With HSE06 hybrid DFT, we obtain for Sc on Al's site next to Y on Al's site in wurtzite AlN (P63mc) (charge -1, spin 1/2, about C1 symmetry, nucleus: Al with 4 N at 1.86 to 1.93 Å, 3.04 Å from the atom with the most spin) (remark: the isotropic part lacks core polarization) a ²⁷Al isotropic hyperfine coupling constant of 10.1 MHz and a b(²⁷Al) = (A$_∥$ − A$_{iso}$)/2 of 7.04 MHz. With r2SCAN on HSE06 geometries, we obtain for Ga on Al's site next to interstitial Cu in alpha-Al2O3 (R-3c) (charge 0, spin 1/2, about C3 symmetry, nucleus: Al with 6 O at 1.85 to 2.00 Å, 2.79 Å from the atom with the most spin, mean of 3 alike) (remark: this charge is never the stable one; the isotropic part lacks core polarization) a ²⁷Al isotropic hyperfine coupling constant of -1.87 MHz and a b(²⁷Al) = (A$_∥$ − A$_{iso}$)/2 of 0.42 MHz.